First-principles data

compound & space group & case & theory & remark & result \\
\hline
trigonal Ta$_{2}$N & P$\bar{3}$1m, No. 162 & Cd$_{i}$ & r2SCAN meta-GGA & not checked against measurements & solution energy (against bulk Cd) 8.93 eV \\
rutile GeO$_{2}$ (P42/mnm) doped with W on 2.08% of the Ge sites (7.5×10²⁰ cm⁻³) & - & neutral dopant superlattice, lattice fixed at the undoped r2SCAN value, D$_{2h}$ site, without SOC & r2SCAN meta-GGA & not checked against measurements; another form is close in energy, and other methods may prefer it; dopant states pin the Fermi level, so the carrier count is an estimate & magnetic moment per dopant 1.93 μB; magnetic moment on W 1.45 μB; magnetic moment on W's neighbors 0.04 μB \\
zinc interstitial close to the amorphous HfO$_{2}$/amorphous InGaZn$_{4}$O$_{7}$ interface & - & 3.9 Å into the amorphous InGaZn4O7 from interface 2, bonded to 4 O at charge +2, Fermi level at the VBM of amorphous InGaZn4O7, against hcp Zn & r2SCAN meta-GGA & one site in one model; the defect moves or rebonds away from this site; not checked against measurements & formation energy (charge +2) -3.81 eV \\
Al(C$_{2}$H$_{5}$)$_{3}$Cl* + RuCl(CO)$_{3}$* → Al(C$_{2}$H$_{5}$)$_{2}$Cl* + Ru(C$_{2}$H$_{5}$)Cl(CO)$_{3}$* step on the (110) surface of RuAl with mixed Al/Ru termination & - & - & RPBE//rev-vdW-DF2 & this method puts whole depositions too far uphill; a bond is so stretched that an adsorbate may be little more than its pieces; a ligand is bound by another atom than usual & reaction energy (each species adsorbed separately) -1.00 eV \\
aqueous cleavage of the Si-H bond of Si-H at a corner of a ten-atom cage cut from silicon and capped with H, as on a (111) face (a cluster model of silicon) by acid hydrolysis with H3O⁺ & - & explicit solvation by 3 extra waters, 1 molar etchant, direct channel, not via an adduct & PBE0-D3(BJ)/SMD//B3LYP-D4 & this method missed its lab check; the change with temperature is unreliable; probably too high, as the hydronium must stay beside the bond & log10 of the Eyring rate per bond in s⁻¹ (80 °C, 1 mol/L of etchant) -14.6; log10 of the Eyring rate per bond in s⁻¹ (160 °C, 1 mol/L of etchant) -11.3 \\
AlN(10$\bar{1}$0) passivated with one NH$_{2}$ group on every outermost Al and one H atom on every outermost N & - & band of the Al-N stretch of NH2 bonded to Al (mixed with the motion of the slab's own bonds; the lower in wavenumber of 2 such; 5 modes per cell) at the reacting site before the step N-H* + HfCl4 → N-HfCl3* + HCl, cell area 0.9 nm² & HSE06-D3(BJ) & not checked against measurements; this method's intensities are noisy here, and weak ones by twofold or more & infrared intensity (per cell, field normal to the surface) 0.0 km/mol \\
single silver adatom on ruthenium (0001) subjected to 3% in-plane biaxial compression & - & - & r2SCAN+rVV10 & - & distance to the nearest Ru atom (at its lowest site) 2.73 Å; height above the clean surface's outermost atom (at its lowest site) 2.26 Å; Bader charge (at its lowest site) 0.08 e; magnitude of its Hirshfeld spin moment (at its lowest site) 0.00 μB; energy in the hcp hollow less that in the fcc hollow 0.003 eV \\
H$_{2}$O$_{2}$ adsorbate on a clean GaAs(110) substrate & - & coverage 0.74 per nm², reacted: split into OH2 (on Ga) and O (on As and Ga), 1 O-O and 1 O-H bonds opened and 1 O-H bond formed & RPBE-D3//r2SCAN+rVV10 & the same calculation in r2SCAN+rVV10 missed its lab check; other products may be lower & reactive adsorption energy from the gas (negative if exothermic) -3.09 eV \\
planar-constrained hexagonal h-GaN with 25% of the cations replaced by Ca and 25% by Ge & - & fully relaxed, single Ga$_{24}$Ca$_{12}$Ge$_{12}$N$_{48}$ SQS & DFT-LDA & not checked against measurements & lattice constant a 3.462 Å; lattice constant c 4.582 Å \\
quartz-type GeO$_{2}$ & - & F$_{O}$–Hf$_{Ge}$ center, charge +1, atom: F with 1 Ge at 1.73 Å, part of the defect & r2SCAN ΔSCF & such values missed their lab check, which had only other elements & core-level F 1s binding-energy shift (relative to F on O's site at charge +1) -2.13 eV; initial-state part of the F 1s shift (relative to F on O's site at charge +1) -2.38 eV; final-state (screening) part of the F 1s shift (relative to F on O's site at charge +1) 0.25 eV \\
monoclinic HfO$_{2}$ & - & Lu$_{Hf}$–Ti$_{Hf}$ center, charge +2, spin 3/2, about C1 symmetry, nucleus: Lu with 7 O at 2.14 to 2.29 Å, part of the defect, 3.89 Å from the atom with the most spin & PBEsol on HSE06 geometries & the isotropic part lacks core polarization & isotropic ¹⁷⁵Lu hyperfine coupling a -6.66 MHz; axial ¹⁷⁵Lu hyperfine coupling b (A∥ = a + 2b) 0.73 MHz \\
ordered Hf$_{0.5}$Zr$_{0.5}$O$_{2}$ & Pc, No. 7 & F$_{O}$–La$_{Zr}$ center, spin-1/2 center of approximate C1 symmetry in the +1 charge state, on the O site bonded to 2 Hf and 1 Zr (mean bond length 2.11 Å), polar o-phase, Hf and Zr ordered on alternate (001) planes & HSE06 hybrid DFT & a lower, rearranged state exists & net spin on all the F atoms 0.00 electrons; net spin on all the Hf atoms -0.01 electrons; net spin on all the La atoms 0.03 electrons; net spin on all the O atoms 0.99 electrons; net spin on all the Zr atoms -0.02 electrons \\
substitutional N on the Si site with added H near the HfO$_{2}$/Si(001) interface & - & interface 1 (HfO$_{2}$ on the upper Si(001) face), 1.8 Å into the Si & TASK & one site in one model; one charge is only metastable; includes a wider rearrangement of the stack; its depth differs with its charge; the same calculation in HSE06 missed its lab check & transition level above valence band of Si (0/-2) 1.06 eV \\
amorphous Ga-Zn oxide (Ga:Zn = 5:1) & - & Ga atom (bonded to 4 O at 1.82 to 1.94 Å), defect-free, quenched sample 6 & r2SCAN with semicore states & such values missed their lab check; a learned potential made the glass & quadrupole coupling C_Q of ⁷¹Ga -26.5 MHz \\
amorphous In-Zn oxide (In:Zn = 1:1) & - & O atom (neighbours Zn at 1.97 Å (which has 4 O), In at 2.11 Å (5 O), In at 2.18 Å (6 O), In at 2.61 Å (4 O); 2.88 Å from the defect) at an O vacancy with one H 2.0 Å away (charge -1; as H on metal; the missing O was bonded to 1 In and 3 Zn; the metals nearest to the vacant site are In at 1.6 Å, Zn at 1.9 Å, Zn at 2.1 Å, Zn at 2.6 Å and Zn at 3.3 Å) & HSE06 ΔSCF on r2SCAN geometries & not checked against measurements; a learned potential made the glass; it may ionize in a larger cell; metals trap two of the electrons, and in HSE06 such forms are almost never as stable as charge +1; without the cell's charged background, about 0.2 eV higher per unit of positive charge & core-level O 1s binding-energy shift (relative to its element's mean in the defect-free film) -0.24 eV \\
amorphous In2O3 & - & O atom (bonded to 4 In; 2.91 Å from the defect) at interstitial H (charge -1; as a hydroxyl; nearest metals In at 2.6 Å, In at 2.7 Å, In at 2.7 Å, In at 2.9 Å and In at 2.9 Å) & LAK on r2SCAN geometries & such values missed their lab check; a learned potential made the glass; metals trap two of the electrons, and in HSE06 such forms are almost never as stable as charge +1; includes a lasting rearrangement of the glass & quadrupole coupling C_Q of ¹⁷O -3.00 MHz \\